First-principles data

(11-20)-oriented CSi3 surface (space group No. 160), film 6.6 angstroms in thickness by Tersoff (force field) → surface energy σ 1.41 J/m2
(001)-oriented orthorhombic Ti3Sn surface, film 9.4 angstroms in thickness by PET-MAD-S 1.6 (machine-learned potential) → surface energy σ 1.69 J/m2
(110)-oriented Ti2CuAl surface (space group No. 47), film 6.9 angstroms in thickness by WC (remark: doubtful: it includes the strain energy of another functional's geometry) → surface energy σ 1.90 J/m2
(010)-oriented Cd2ZnSeTe2 surface (space group No. 44), film 8.8 angstroms in thickness by PET-OMat-S (machine-learned potential) → surface energy σ 0.21 J/m2
(010)-oriented NbWSi4 surface (space group No. 11), film 9.1 angstroms in thickness by GGA-PBEsol → surface energy σ 2.37 J/m2
(11-20)-oriented HfZrN2 surface (space group No. 187), film 7.9 angstroms in thickness by GGA-PBE → surface energy σ 2.45 J/m2
(010)-oriented hafnium titanate surface (space group No. 7), film 10.5 angstroms in thickness by SevenNet-l3i5 (machine-learned potential) (remark: doubtful) → surface energy σ 0.83 J/m2
(0001)-oriented ε-iron surface, film 7.6 angstroms in thickness by GGA-PBEsol (remark: doubtful: it includes the strain energy of another functional's geometry) → surface energy σ 3.35 J/m2; vs lab value: Fe (bcc, Im-3m): mean surface energy = 2.1 J/m²